{"formula": "Pb2ZrSnO6", "sg": "Pm", "xc": "r2SCAN", "minimum first-shell distance around O [Å]": 2.004, "longest O–X distance (X = first-shell neighbor) [Å]": 2.209}
{"formula": "As₈Te₃", "sg": "R3̄m", "xc": "r2SCAN+D3(BJ)", "a [Å]": 3.882, "lattice constant c [Å]": 61.02, "density [g/cm^3]": 6.142, "mean nearest-neighbour distance [Å]": 2.676, "minimum first-shell distance around As [Å]": 2.558, "longest As–X distance (X = first-shell neighbor) [Å]": 2.945}
{"formula": "NaRuBiSbO₆", "sg": "R3", "case": "+2.4% biaxial strain parallel to (0001)", "xc": "optPBE-vdW", "magnetic moment [μ_B/atom]": 0.10}
{"formula": "CuCrS2", "sg": "P63/mmc", "xc": "PBEsol", "magnetic moment [μ_B/atom]": 0.75}
{"formula": "V₆MoFe", "sg": "P4/mmm", "xc": "HSE06", "calculated energy gap [eV]": 0.00}
{"formula": "C₁₁H₈BrN₃O", "sg": "P1̄", "case": "at 1 GPa", "xc": "rVV10", "remark": "doubtful", "average electron effective mass [m_e]": 2.70}
{"formula": "RbAgSiCl₆", "sg": "P312", "xc": "SevenNet-l3i5 (machine-learned potential)", "atomic volume [Å3/atom]": 30.3}
{"formula": "LuCuSSe", "sg": "C2/m", "xc": "PET-OMAD-S (machine-learned potential)", "incompressibility [GPa]": 59}
{"formula": "C₄H₁₀Se", "sg": "P1", "case": "ε_biax = +1.5% in the (010) plane, all other strains zero", "xc": "r2SCAN+D3(BJ)", "remark": "doubtful", "direction-averaged hole mass m_h (harmonic mean) [m_e]": 4.362}
{"formula": "MgZn₃S₂Se₂", "sg": "Cmm2", "xc": "MACE-MPA-0 (machine-learned potential)", "E_form [eV/atom]": -0.89}
{"formula": "Co₅SnAs₂", "sg": "Immm", "xc": "PBEsol", "magnetic moment [μ_B/atom]": 0.07}
{"formula": "MgCrH6", "sg": "R-3", "xc": "PBEsol", "magnetic moment [μ_B/atom]": 0.25}